Calculated properties

NaLa2TaO6 [P21/c], +2.4% biaxial strain in the (100) plane, other dimensions held / DFT (PBEsol) (remark: doubtful) / electron effective mass m*: 2.38 m_0
TiPtO₄ [C2/m] / DFT-LDA (remark: doubtful) / electron effective mass m*: 2.36 m_0